[MACE-MPA-0 (machine-learned potential)] Fe2Ni9Sn (P4/mmm, no. 123): enthalpy of formation = -0.11 eV/atom
[HSE] GeBi2Te4 (R-3m, no. 166): theoretical minimum vertical band gap = 1.073 eV, hole effective mass mh* harmonically averaged over directions = 0.177 m₀; vs experimental value: band gap = 0.18 eV
[r²SCAN] Ti3Re8Al (P3m1): a = 5.148 Å, unit-cell parameter c = 8.375 Å, theoretical density = 14.34 g/cm^3, average nearest-neighbor distance ⟨dNN⟩ = 2.661 Å, minimum first-shell distance around Al = 2.990 Å, first-shell Al bond distance (max.) = 3.147 Å
[GGA-PBEsol] Mn3Ga (P63/mmc), at 2 GPa (remark: not the ground state): magnetic moment = 0.76 μ_B/atom; vs experimental value: Mn3Ga (tetragonal D0_22, I4/mmm) at ambient pressure: saturation moment per atom = 0.25 μB (approximate value)